First-principles data

Within LAK on r2SCAN geometries, an In atom (bonded to 5 O at 2.09 to 2.38 Å) in In-Ga-Zn oxide (amorphous, 3:2:1 metal atomic ratio) (defect-free, melt-quenched sample 4) (remark: such values missed their lab check, which had only other elements; a learned potential made the glass) is found to have a quadrupole coupling C_Q of ¹¹⁵In of 208 MHz.
Within HSE06 on r2SCAN geometries, an In atom (bonded to 6 O; 3.72 Å from the defect) at an O vacancy (charge 0; the missing O was bonded to 2 In and 2 Ga; nearest metals Ga at 1.7 Å, In at 1.9 Å, Ga at 2.6 Å, In at 2.7 Å and Ga at 3.6 Å) in In-Ga-Zn oxide (amorphous, 2:3:1 metal atomic ratio) (remark: such values missed their lab check, which had only other elements; a learned potential made the glass) is found to have a quadrupole coupling C_Q of ¹¹⁵In of -316 MHz.